Simulation summary

## an O vacancy with added 2 H near the interface of amorphous SiO2 on amorphous InGaZnO4 (model 2), 0.5 Å into the amorphous InGaZnO4 from interface 1
r2SCAN meta-GGA results
remark: one site in one model; the glass itself may hold the carrier; the passivant doesn't stay bonded at the defect; a nearby site is lower; a lower state of another sort isn't counted; includes a wider rearrangement of the stack; an unsure charge correction; the same calculation in HSE06 missed its lab check
transition level above valence band of amorphous InGaZnO4 (+4/+2): 1.24 eV

## oxygen vacancy (V_O) close to the interface between amorphous Al2O3 and amorphous InGaZnO4, 1.4 Å from interface 2 in a-Al2O3, coordinated by 3 Al
r2SCAN meta-GGA results
remark: one site in one model; one charge is only metastable; a nearby site is lower; a lower state of another sort isn't counted; not converged with the cell's size; a lower structure may be missing; the same calculation in HSE06 missed its lab check
transition level above valence band of amorphous InGaZnO4 (+2/+1): 3.53 eV
transition level above valence band of amorphous InGaZnO4 (+2/0): 2.63 eV